[PBEsol on HSE06 geometries] monoclinic HfO2 [P21/c], In_{Hf}–V_{O}, charge +2, spin 1/2, on the O site with 3 Hf at a mean 2.08 Å, about C1 symmetry, nucleus: Hf with 7 O at 2.04 to 2.27 Å, 2.27 Å from the atom with the most spin (remark: the isotropic part lacks core polarization): Hf-177 isotropic HFCC = -13.6 MHz, ¹⁷⁷Hf anisotropic hyperfine parameter b (A∥ = a + 2b) = -0.49 MHz